Computed values

With r²SCAN+rVV10, we obtain for the (102) surface plane of tetragonal CdIn2GeP4 (I-42m) an IP of 5.45 eV.

Calculations on RaBe13 (Fm-3c) with r²SCAN yield an E_f of 0.12 eV atom⁻¹.